{"formula": "substitutional Si at the C site near the interface between SiO2 and the polar faces of 4H-SiC", "case": "4H-SiC(0001)/SiO2, Si face, interface 1, 6.4 Å inside the SiC, site coordination 4 Si", "xc": "HISS", "remark": "one site in one model; one charge is only metastable; the same calculation in HSE06 missed its lab check", "ε(+2/+1) − E_VBM, 4H-SiC [eV]": -0.23}